Simulation summary

We ran HSE06 on Zr5MoN6 [C2/m, #12] and found that its calculated band gap is 0.0 eV.

We ran r2SCAN shifted to the HSE06 gap on Sr3ScRhO6 [R-3c, #167] and found that its onset of direct absorption at 1 per μm is 4.39 eV, its calculated onset above band gap is 0.18 eV, its onset of direct absorption at 10 per μm is 4.53 eV, its direct absorption at 589 nm is 0.00 per μm and its efficiency of an ideal solar cell 0.5 μm thick by direct absorption is 0.0 %.

We ran r2SCAN on La2Pd3Zn4Ga [P-4m2, #115] and found that its absorption of a small sphere in water (400 to 700 nm) is 23 μm²/μm³ and its absorption of a small sphere in water (700 to 1350 nm) is 4.4 μm²/μm³.

When Sc5Ga4 [C2/m, #12] is calculated with r2SCAN, the plasma frequency is 2.32 eV, the rms Fermi velocity is 2.71 ×10⁵ m/s, the resistivity times mean free path is 26.2 ×10⁻¹⁶ Ω m², the lowest plasma frequency is 1.98 eV, the highest plasma frequency is 2.66 eV and the resistivity times mean free path along best axis is 19.6 ×10⁻¹⁶ Ω m².

We ran r2SCAN shifted to the HSE06 gap on MgSeO4 [Pnma] and found that its onset of direct absorption at 1 per μm is 6.24 eV, its calculated onset above band gap is 0.61 eV, its onset of direct absorption at 10 per μm is 6.67 eV, its direct absorption at 589 nm is 0.00 per μm and its efficiency of an ideal solar cell 0.5 μm thick by direct absorption is 0.0 %.

We ran r2SCAN + spin-orbit coupling on MgHgSe2 [P3m1, #156] and found that its valence split off energy is 0.33 eV, its valence spin splitting is 7 meV, its valence spin splitting coefficient α is 0.09 eV Å, its conduction spin splitting is 6 meV and its conduction spin splitting coefficient α is 0.51 eV Å.

We ran r2SCAN+rVV10 shifted to the HSE06 gap on TlCaPS4 [P2_1/m, #11] and found that its refractive index at 589 nm (nearly perpendicular to the bc plane) is 2.38, its refractive index at 589 nm (along b) is 2.43 and its refractive index at 589 nm (at 3° from c) is 2.47.

When La3GeP [Pmmn, #59] is calculated with r2SCAN+rVV10, the mean Bader basin volume (La) is 26.1 Å³, the mean Bader basin volume (Ge) is 38.2 Å³ and the mean Bader basin volume (P) is 30.8 Å³.

We ran r2SCAN on Li4ZnF7 [Cm, #8] and found that its site moments (Zn) is 0.23 μB.

We ran r2SCAN on Hf4V3Mn5 [Amm2, #38] and found that its electrons per atom (filled shells, Hf 5d) is 3.2, its band centre from the Fermi level (filled shells, Hf 5d) is -1.85 eV, its electrons per atom (filled shells, V 3d) is 3.9, its band centre from the Fermi level (filled shells, V 3d) is -1.68 eV, its electrons per atom (filled shells, Mn 3d) is 5.8 and its band centre from the Fermi level (filled shells, Mn 3d) is -2.12 eV.

We ran r2SCAN+rVV10 on C5H10Cl2CuN4 [P-1] and found that its electron mass (at 3° from [111]) is 30 m_e.

We ran r2SCAN on MgPd6Pt [P4/mmm, #123] and found that its colour CIELAB (L*) is 85, its colour CIELAB (a*) is 1, its colour CIELAB (b*) is 5 and its colour CIELAB (C*) is 5.

We ran r2SCAN+rVV10 on Mg2Te3 [C2/c, #15] and found that its nearest neighbours (Te–Te) is 2.84 Å and its nearest neighbours (Mg–Te) is 2.85 Å.

When Eu2Te4O11 [C2/c] is calculated with r2SCAN, the other spins edge below the valence band top is 0.09 eV and the other spins edge above the conduction band bottom is 3.44 eV.

When CaMg3Pd [Cmmm, #65] is calculated with r2SCAN, the width of hyperbolic range is 0.00 eV and the mean interband ε2 from 800 to 2500 nm is 33.

When TaOBr2Cl [C2/m, #12] is calculated with r2SCAN+rVV10, the field gradient Vzz (Ta) is -67.7 ×10²¹ V/m², the field gradient's asymmetry (Ta) is 0.19, the quadrupole coupling size (Ta) is 5192 MHz, the highest NQR line (Ta) is 1109 MHz, the field gradient Vzz (O) is -0.50 ×10²¹ V/m² and the field gradient's asymmetry (O) is 0.35.